Crystal & System & Theory & Bond length from Pd to Br [Å] & Shortest bond length from Pd to water [Å] & Longest bond length from Pd to water [Å] \\
\hline
aqueous [PdBr(H2O)3]⁺ & square planar, singlet & B3LYP-D4/C-PCM with no outer waters & 2.421 & 2.047 & 2.118 \\